Calculations on a surface Zr atom (bonded to 6 O, and to O of the adsorbate; 1.3 Å below the adsorbate-free surface's top heavy atom; one of 2 alike) beside reacted acetylacetone (enol) (split into C5H7O2 (on Zr) and H (on O)) on bare m-ZrO₂(1̄11) surface (coverage 0.75 per nm²) with PBEsol ΔSCF on r2SCAN+rVV10 geometries (remark: its lab check passed, but had no case like this; other products may be lower; less sure for a transition metal in a compound) yield a core-level Zr 3d5/2 binding-energy shift (relative to the substrate's own line) of 0.07 eV.